First-principles data

| crystal | symmetry | system | method | mean atomic volume [Å³/atom] |
|---|---|---|---|---|
| Ag5Al2 | I4/mmm | at 7.5 GPa | r2SCAN meta-GGA | 15.6 |